compound, space group, system, method, theoretical minimum direct band gap [eV]
Ga3In3STe5, Cm, "2D sheet, 1 layer", r2SCAN+D3(BJ), 1.504